Simulation summary

* hexagonal uranium disilicide, NM calculation: r²SCAN mass density 9.33 g/cc, cohesive energy 5.19 eV/atom, DOS at the Fermi level 2.01 per eV per atom [observed: USi2 (β, hexagonal, P6/mmm): density 9.25 g/cm³ (X-ray)]